First-principles data

r2SCAN run on Y3InN4 (R-3m), Sn substituting for Y (site 1 of 2), 1 in 12 finished: cell parameter a = 3.423 Å, c-axis length = 33.07 Å, average distance from the dopant site to its 6 nearest neighbors = 2.339 Å, ΔV_atom/V_atom = -1.059 %
LDA run on CsCl-type AuMg, (110)-oriented surface, 4.6-Å-thick slab finished: DOS within ~0.2 eV of EF = 0.366 states/eV per atom
LDA run on CdCl₂ (cadmium chloride), neutral Cd vacancy defect in a sheet, supercell size: 36 atoms finished: total magnetic moment per cell = 1.99 μB, largest atomic spin magnetic moment = 0.238 μB
r2SCAN run on Pt-Cu compound PtCu₅ (P-3m1), (10-10)-oriented surface, 6.8-Å-thick slab finished: work function Φ = 4.73 eV
PBE run on gallium aluminum phosphide (GaAl₂P₃) (I-4m2) finished: cell parameter a = 3.895 Å, c-axis length = 16.50 Å, density ρ = 2.873 g cm⁻³, mean NN distance = 2.382 Å, minimum distance between any two atoms = 2.380 Å
r2SCAN run on Th-Pd-Sn compound ThPdSn (F-43m), (110)-oriented surface, 11.9-Å-thick slab finished: mean NN distance = 2.830 Å, vertical distance between the film's topmost and bottommost nuclei = 9.655 Å, minimum distance between any two atoms = 2.743 Å
PBE+rVV10L run on tantalum niobium oxide (TaNbO₅) (Pmn2₁), (100)-oriented surface, 9.6-Å-thick slab finished: IP = 6.23 eV
revPBE run on Ta2W2Mo (R3m), Ag substituting for Mo, 1 in 7 (remark: doubtful: it includes the strain energy of another functional's geometry) finished: ΔE_sub = 2.56 eV